formula	space group	functional	CIE 1976 lightness	CIELAB a*	CIELAB b*	C* value in CIELAB color space
Ca$_{8}$Rh$_{2}$Au$_{3}$	Cmmm, #65	DFT (r2SCAN)	81	2	6	6
Ti2AgZn3	P4/mmm	DFT (r2SCAN)	77	4	3	5
YTa2Fe2	I4/mmm	DFT (r2SCAN)	78	-2	0.00	2
Ti$_{4}$GaSiN$_{2}$	P$\bar{6}$m2, #187	DFT (r2SCAN)	78	-3	1	3
Ca3NiAl3Si2	P-62m	DFT (r2SCAN)	79	-1	8	8
Mg2TiPd3	P4/mmm	DFT (r2SCAN)	80	-3	10	10
Ti$_{2}$Rh$_{3}$Sn	P$\bar{3}$m1, #164	DFT (r2SCAN)	74	1	-3	3
Au$_{10}$Zn$_{2}$Bi	Fmmm, #69	DFT (r2SCAN)	81	2	3	4
Nb$_{4}$InB$_{2}$As	P$\bar{6}$m2, #187	DFT (r2SCAN)	75	-1	-1	1
YMg$_{5}$Cu$_{2}$	Immm, #71	DFT (r2SCAN)	85	1	1	1
SrMg$_{2}$Si$_{2}$	P2$_{1}$/m, #11	DFT (r2SCAN)	75	-2	-5	5
YNiRhGa$_{2}$	P4/nmm, #129	DFT (r2SCAN)	80	1	4	4
Hf$_{4}$InGaP$_{2}$	P$\bar{6}$m2, #187	DFT (r2SCAN)	77	-3	0.00	3
CaScMgIn	F-43m	DFT (r2SCAN)	75	4	0.00	4
Ba$_{2}$Ni$_{2}$Ga	C2/c, #15	DFT (r2SCAN)	77	1	1	1
LaMgPt$_{2}$Zn$_{2}$	P$\bar{3}$m1, #164	DFT (r2SCAN)	82	-1	16	16
Pd$_{5}$AgGe$_{2}$	Immm, #71	DFT (r2SCAN)	78	4	4	6
Ti$_{2}$TaAl$_{3}$	Cmmm, #65	DFT (r2SCAN)	76	1	1	1
Zr$_{6}$PtAs$_{2}$	P$\bar{6}$2m, #189	DFT (r2SCAN)	80	-2	5	5
RhPt5Sn2	Pbam	DFT (r2SCAN)	84	-1	3	3
MgPtIn	P$\bar{6}$2m, #189	DFT (r2SCAN)	89	-2	5	5
Sc$_{5}$Rh$_{3}$	Cmmm, #65	DFT (r2SCAN)	74	5	1	6
RhZn$_{7}$	Fm$\bar{3}$m, #225	DFT (r2SCAN)	82	-1	3	3
Nb$_{3}$C$_{2}$	P$\bar{3}$m1, #164	DFT (r2SCAN)	80	-1	5	5